| crystal | case | functional | remark | substitutional bismuth energy relative to the most stable bismuth state there [eV] | substitutional bismuth–rhodium vacancy pair energy relative to the most stable bismuth state there [eV] |
|---|---|---|---|---|---|
| lateral Bi diffusion within the coincidence-lattice interface of Rh(111) on Ti-terminated TiN(111) | matched at 16:13 surface cells, rotated by 13.9°, TiN strained by -0.4% and -0.4% | DFT (r2SCAN) | this method missed its lab check; an idealized interface | 0.00 | 1.00 |